Formula, System, Method, Remark, Result
outward diffusion of S at the Ti(0001) surface, "1.9 S atoms/nm², from its most stable site up to 2.15 Å deep to that on the surface", rev-vdW-DF2 + harmonic transition-state theory, "not checked against measurements; magnetic, but relaxed without spin; a whole plane shifted sideways, so it may depend on the slab's size; rough, as the saddle is mainly a motion of other atoms", common logarithm of the first-order rate constant (s⁻¹) at 200 °C 10.4; common logarithm of the first-order rate constant (s⁻¹) at 300 °C 10.8; common logarithm of the first-order rate constant (s⁻¹) at 400 °C 11.2
F migration (outward) at IrSi(011) (Si termination), "axes b < a < c, outward move of the weakest-bound F from an adlayer of 5.1 atoms/nm² (4 per cell), from its most stable site no more than 2.15 Å below the surface to the most stable surface site, other F atoms left on the surface", rev-vdW-DF2 + harmonic transition-state theory, not checked against measurements; a host atom moved far off its site; a lower route may have been missed, common logarithm of the first-order rate constant (s⁻¹) at 200 °C -6.0; common logarithm of the first-order rate constant (s⁻¹) at 300 °C -2.7; common logarithm of the first-order rate constant (s⁻¹) at 400 °C -0.4
near-surface N out-diffusion in Mo(100), "N areal density 1.3 nm⁻², from the energetically preferred site 2.15–4.3 Å below the surface to that in the top 2.15 Å", RPBE + harmonic transition-state theory on rescaled rev-vdW-DF2 geometries and vibrations, the same calculation in rev-vdW-DF2 missed its lab check, common logarithm of the first-order rate constant (s⁻¹) at 200 °C 3.5; common logarithm of the first-order rate constant (s⁻¹) at 300 °C 5.1; common logarithm of the first-order rate constant (s⁻¹) at 400 °C 6.3
amorphous Si40O70 cell representing SiOₓ at x = 1.75, "reaction Si-Si + HCl → Si-Cl + H-Si of one molecule with one Si-Si bond, at a 2.34 Å bond chosen as representative, where the Si under attack is bound to 3 O and 1 Si and the departing Si to 3 O and 1 Si, the latter's back bonds at 102°, 115° and 120° to the bond", transition-state theory on r²SCAN+rVV10, not checked against measurements; the glass is a bond-switching model; other bonds change too; may be several orders of magnitude too high; the highest of 2 saddles; no tunnelling or back reaction, "log₁₀ k (k in s⁻¹, from the reactant complex, 25 °C) -13.9; decadic logarithm of the rate in s⁻¹, normalised per bond, with the dissolved molecules in equilibrium with 1 bar of gas at 25 °C -17.3"